According to r2SCAN meta-GGA, tetragonal GaAg2BS4 in I-4, #82 has a mean electron mass of 0.23 m_e.

At the r2SCAN meta-GGA level, tetragonal ZnCu3Ca2Ge4 in P-4m2, #115 shows a states at the Fermi level per eV per atom of its element (Ca 3d) of 0.22, a states at the Fermi level per eV per atom of its element (Cu 3d) of 0.14, a states at the Fermi level per eV per atom of its element (Zn 3d) of 0.018, a states at the Fermi level per eV per atom of its element (Ge 4s) of 0.050 and a states at the Fermi level per eV per atom of its element (Ge 4p) of 0.47.

According to r2SCAN+rVV10 shifted to the HSE06 gap, orthorhombic TeOF2 in Pnna, #52 has a refractive index at 589 nm (along a) of 1.81, a refractive index at 589 nm (along b) of 1.83 and a refractive index at 589 nm (along c) of 1.73.

According to r2SCAN+U, Sr2NiO4 in Fd-3m has a mean Bader charge (Sr) of 1.57 e, a mean Bader charge (Ni) of 1.57 e and a mean Bader charge (O) of -1.18 e.

At the r2SCAN meta-GGA level, rhombohedral Al3Sr2Si in R-3m, #166 shows an interband ε2 (3 eV) of 14 and an interband ε2 (5 eV) of 6.3.

At the r2SCAN meta-GGA level, La3Rh4Ge2 in C2/m shows a mean interband ε2 from 800 to 2500 nm of 31.

According to r2SCAN meta-GGA, tetragonal CuPt2Ni in P4/mmm, #123 has an interband ε2 (0.5 eV) of 78, an interband ε2 (0.75 eV) of 60, an interband ε2 (1 eV) of 51, an interband ε2 (1.25 eV) of 32, an interband ε2 (1.5 eV) of 26 and an interband ε2 (2 eV) of 21.

According to r2SCAN meta-GGA, monoclinic Sn8AgPd2 in C2/m, #12 has a volume of 24.4 Å³/atom.